surface reaction CH₃CH(CH₃)OH_ads → CH₃CH(CH₂)OH_ads + H_ads on Ru(0001) with 2.9 × 10¹⁴ cm⁻² of preadsorbed PF₃, A = 1.02 nm² | harmonic transition-state theory on r2SCAN+rVV10//rev-vdW-DF2 (remark: the same calculation in rev-vdW-DF2 missed its lab check on clean surfaces' barriers; any barrier to entering the layer is left out; may be too fast, as any rise to the separated fragments isn't counted) | log10 of the reactive sticking probability at 300 °C, assuming no blocking by the layer: 0.0
CH₃OH* dissociation to CH₃O* + H* on Cl/Rh(211) with 5.6 Cl atoms/nm², A = 1.07 nm² | harmonic transition-state theory on rev-vdW-DF2 (remark: this method missed its lab check on clean surfaces' barriers; any barrier to entering the layer is left out) | log10 of the reactive sticking probability at 300 °C, assuming no blocking by the layer: -4.1
surface reaction HCOOH_ads → COOH_ads + H_ads on Mo(110) with 7.1 × 10¹⁴ cm⁻² of preadsorbed CO, A = 1.12 nm² | harmonic transition-state theory on RPBE//rev-vdW-DF2 (remark: the barrier may be too high, as the path starts above the reactants' lowest state; any barrier to entering the layer is left out) | log10 of the reactive sticking probability at 300 °C, assuming no blocking by the layer: -3.5